Computed values

Q: What does HSE06 give for a Si atom (bonded to 3 Si at 2.31 to 2.33 Å; 0.0 Å from the defect's centre; 1.3 Å into the Si from the interface) at a Si dangling bond (backed by three Si, a centre of the Pb family) (charge +1; 1.3 Å into the Si from the interface) in a stack of nitrided SiO2/Si(110) (remark: one small model of the interface)?
A: The ground-state intrinsic atomic orbital (IAO) charge on the silicon atom is 0.13 e.

Q: What does r2SCAN+rVV10 give for the reaction C2H2(g) → C2H2* (addition to dangling bonds; one C atom bonds to each site) at the two atoms of one dimer (bare Si and bare Si) on otherwise H-covered 3C-SiC(001)-2×1 (1.52 nm² cell) (remark: one of the step's bonds has already formed)?
A: The zero-point vibrational contribution to ΔE_ads in the pre-reaction state is 0.06 eV.